Compound  Space group  Theory  SOC-induced valence-band spin splitting [meV]  Linear spin-splitting coefficient for holes [eV Å]  CB spin splitting [meV]  Spin-splitting coefficient α for conduction electrons [eV Å]
Sr$_{3}$PtP$_{2}$  Pnma  r²SCAN + spin-orbit coupling  0.00  0.00  0.00  0.00